DFT results

1. In$_2$O$_3$ with an amorphous structure, O atom (bonded to 3 In; 3.03 Å from the defect) at an O vacancy (charge 0; the missing O was bonded to 3 In; nearest metals In at 1.9 Å, In at 2.0 Å, In at 2.3 Å, In at 2.5 Å and In at 3.4 Å): DFT-r2SCAN (remark: not checked against measurements; a learned potential made the glass; it may ionize in a larger cell; includes a lasting rearrangement of the glass; with the core hole its sign may differ) initial-state O 1s binding-energy shift (relative to its element's mean in the defect-free film) 0.28 eV, initial-state O 1s binding-energy shift (relative to the same atom without the defect) 0.37 eV
2. NiSi in Pnma, Cd on Ni's site: PBEsol on r2SCAN geometries (remark: not checked against measurements) solution energy (against bulk Cd and bulk Ni) 3.51 eV
3. uncovered (0001) face of ruthenium, C atom (bonded to H, 2 C and Mo, and to Ru of the surface; C-C 1.47 Å, C-Mo 2.41 Å, C-surface Ru 2.25 Å) of intact adsorbed Mo(C6H6)2, coverage 0.99 per nm²: r2SCAN ΔSCF on r2SCAN+rVV10 geometries (remark: not checked against measurements; partly dissociated, with a bond stretched by over 18%; at best metastable, as a reacted form is lower) core-level C 1s binding-energy shift (relative to C bonded to H, 2 C and Mo in gaseous Mo(C6H6)2, after adding the adsorbate-free surface's work function) -0.59 eV, initial-state part of the C 1s shift (relative to C bonded to H, 2 C and Mo in gaseous Mo(C6H6)2, after adding the adsorbate-free surface's work function) 1.76 eV, final-state (screening) part of the C 1s shift (relative to C bonded to H, 2 C and Mo in gaseous Mo(C6H6)2, after adding the adsorbate-free surface's work function) -2.35 eV
4. 4H-SiC (space group P6₃mc) in which Pb replaces 2.78% of the Si atoms (1.3×10²¹ cm⁻³), periodic array of neutral dopants, site beside 4 C (hexagonal), at the undoped r2SCAN lattice, a competing form, moved to the site beside 4 C (quasi-cubic), site symmetry 3m: DFT-r2SCAN (remark: not checked against measurements) energy relative to the preferred form with site symmetry 3m 0.09 eV, mean nearest-neighbor distance of Pb 2.138 Å, shortest nearest-neighbor distance of Pb 2.136 Å, longest nearest-neighbor distance of Pb 2.142 Å, displacement of Pb from the lattice site 0.03 Å
5. wurtzite GaN, In dopant on a Ga site neighboring a Mn dopant on a Ga site, charge 0, spin 2, about Cs symmetry, nucleus: Ga with 4 N at 1.94 to 1.96 Å, 3.13 Å from the atom with the most spin, mean of 2 alike: DFT-HSE06 (remark: the isotropic part lacks core polarization) isotropic ⁶⁹Ga hyperfine coupling a 10.0 MHz, axial ⁶⁹Ga hyperfine coupling b (A∥ = a + 2b) 0.73 MHz
6. hydroxylated anatase TiO2(001), with 4.7 terminal OH per nm², reaction O-TiF3* + H2O → O-TiF2(OH)* + HF (co-reactant's ligand exchange; following O-H* + TiF4 → O-TiF3* + HF; the grafted Ti is bonded to one O and one OH of the surface), 1.28 nm² cell: transition-state theory on RPBE//r2SCAN+rVV10 (remark: r2SCAN+rVV10 missed its lab check on barriers) log10 of the rate of crossing the barrier in s⁻¹ (from the gas at 1 Torr, per free site, 100 °C) -6.9, log10 of the rate of crossing the barrier in s⁻¹ (from the gas at 1 Torr, per free site, 200 °C) -5.1, log10 of the rate of crossing the barrier in s⁻¹ (from the gas at 1 Torr, per free site, 300 °C) -4.0, log10 of the rate of crossing the barrier in s⁻¹ (from the gas at 1 Torr, per free site, 400 °C) -3.2
7. amorphous SiO2 with 4.1 OH per nm², Hf atom (bonded to 4 O, and to O of the surface) of intact adsorbed Hf(OiPr)4, coverage 0.34 per nm²: r2SCAN on r2SCAN+rVV10 geometries (remark: one small patch, and a learned potential made the glass; the surface is metastable, as it has a lower form; at best metastable, as a reacted form is lower) Bader charge of Hf (ground state) 2.56 e, Bader charge of Hf (with the core hole, counting its charge) 2.70 e, adsorbate's gain of Bader electrons with the core hole (which overstates the charge transfer) 0.09
8. reactant complex of the gas-phase abstraction Ir(acac)(CO)2 + F → Ir(CH3C(O)CHC(CH2)O)(CO)2 + HF, doublet; acac: acetylacetonate: ωB97X-D3(BJ) entropy at 298 K and 1 bar relative to the separated reactants -118.5 J/(mol K), Ir-F distance (additional bond between the two reactants) 2.06 Å, Ir-F Mayer bond order (additional bond between the two reactants) 0.62, total Hirshfeld charge on the first reactant's atoms 0.37 e, net spin population on the first reactant's atoms 0.80
9. monoclinic ZrO$_2$, Se dopant on an O site, on the O site with 4 Zr neighbours at a mean 2.21 Å, net spin 0 μB at charge +4 and 1 μB at charge +3, in a metastable form at charge +3: DD-r2SCAN (remark: it has rearranged away from the named sites; one charge is never the lowest (negative U); such values missed their lab check) vertical emission energy if radiative (electron capture at charge +4) 0.99 eV, vertical photoionization energy (electron release from charge +3) 5.12 eV
10. a-InZnO (In:Zn = 2:1), In atom (bonded to 5 O; 3.64 Å from the defect) at interstitial H (charge -1; as a hydroxyl; nearest metals In at 2.4 Å, In at 2.5 Å, Zn at 2.6 Å, In at 2.7 Å and In at 2.8 Å): DFT-r2SCAN (remark: not checked against measurements; a learned potential made the glass; it may ionize in a larger cell; metals trap two of the electrons, and in HSE06 such forms are almost never as stable as charge +1; includes a lasting rearrangement of the glass; without the cell's charged background, about 0.2 eV higher per unit of positive charge; with the core hole its sign may differ) initial-state In 1s binding-energy shift (relative to its element's mean in the defect-free film) -0.50 eV, initial-state In 1s binding-energy shift (relative to the same atom without the defect) 0.00 eV
11. 4H-SiC, vanadium dopant on a Si site neighboring a H interstitial defect, 4H polytype, charge 0, spin 1, on the quasi-cubic site of Si, about Cs symmetry, nucleus: Si with 4 C at 1.84 to 1.89 Å, 3.12 Å from the atom with the most spin, mean of 2 alike: DD-PBE0 on HSE06 geometries net spin on the atom (in its Voronoi cell) 0.007 electrons
12. O vacancy with added NH near the a-HfO$_2$/a-InGaZn$_4$O$_7$ interface, 0.2 Å into the amorphous HfO2 from interface 1: DFT-r2SCAN (remark: one site in one model; one charge is only metastable; the glass itself may hold the carrier; the passivant doesn't stay bonded at the defect; the defect moves or rebonds away from this site; a nearby site is lower; a lower state of another sort isn't counted; includes a wider rearrangement of the stack; an unsure charge correction; the same calculation in HSE06 missed its lab check) transition level above valence band of amorphous InGaZn4O7 (+6/+5) -0.11 eV
13. the reaction IrF6* → IrF5* + F* on Ir(111) precovered with 21.3 B per nm², 1.03 nm² cell: r2SCAN+rVV10//rev-vdW-DF2 (remark: the same calculation in rev-vdW-DF2 missed its lab check on clean surfaces' barriers; the surface itself rearranges; the search may have missed a lower arrangement of the layer; it binds differently on the clean surface) energy of the transition state less that on the clean surface, both relative to the gas -2.45 eV
14. amorphous In-Ga oxide (In:Ga = 1:5), Ga atom (bonded to 4 O; 3.48 Å from the defect) at an O vacancy holding one H (charge -1; as H on metal; the missing O was bonded to 1 In and 2 Ga; nearest metals In at 1.9 Å, Ga at 2.0 Å, Ga at 2.8 Å, Ga at 3.5 Å and Ga at 3.6 Å): LAK on r2SCAN geometries (remark: such values missed their lab check; a learned potential made the glass; it may ionize in a larger cell; metals trap two of the electrons, and in HSE06 such forms are almost never as stable as charge +1) quadrupole coupling C_Q of ⁷¹Ga -16.7 MHz
15. CH$_3$CH(CH$_2$)NC(CH$_3$)NC(CH$_3$)CH$_3$* → CH$_3$C(CH$_3$)NC(CH$_3$)NCH(CH$_2$)CH$_2$* + H* on the Al-terminated NiAl(100) surface: rev-vdW-DF2 C-H distance in the transition state (breaking bond) 1.45 Å, magnitude of the transition state's imaginary frequency (rigid slab) 1318 cm-1, net Bader charge on the adsorbate in the transition state -3.08 e, zero-point correction to the forward barrier -0.19 eV
16. amorphous In-Ga oxide (In:Ga = 1:2), O atom (bonded to 3 In at 2.05 to 2.15 Å), defect-free, quenched sample 8: LAK on r2SCAN geometries (remark: such values missed their lab check; a learned potential made the glass) quadrupole coupling C_Q of ¹⁷O 5.44 MHz